α-boron oxide in P3121 by rev-vdW-DF2 (remark: has imaginary modes) → energy of a Cmc21 polymorph relative to this structure 0.002 eV/atom